Simulation summary

surface obtained by adding 1.7 HBr units per nm² to clean Si(100) with p(2×2) dimer buckling, recoil ejection of Br from the surface, 1.18 nm² slab at 0 K, outermost Br launched along the outward normal, 1 bond to substrate Si by r²SCAN molecular dynamics (remark: this method missed its lab check on differences between elements' cohesive energies; from the kinematics of one elastic head-on hit from behind, so not a sputtering threshold) -> binary-collision lower limit on the He ion energy needed for the threshold recoil 26.4 eV, binary-collision lower limit on the Ne ion energy needed for the threshold recoil 7.44 eV, binary-collision lower limit on the Ar ion energy needed for the threshold recoil 5.39 eV, binary-collision lower limit on the Kr ion energy needed for the threshold recoil 4.79 eV, binary-collision lower limit on the Xe ion energy needed for the threshold recoil 5.09 eV, threshold electron energy for knock-on ejection 152 keV